r2SCAN run on Zn2Ti3O8 (C2/m), (31-1) surface, ending in O over O and Ti finished: surface energy γ = 0.74 J m-2